| Crystal | Symmetry | Functional | Absorption cross section per unit volume of a small sphere in water from 400 to 700 nm [μm²/μm³] | Absorption cross section per unit volume of a small sphere in water from 700 to 1350 nm [μm²/μm³] |
|---|---|---|---|---|
| orthorhombic intermetallic La3AgAu3 | Imm2 | r²SCAN | 30 | 5.5 |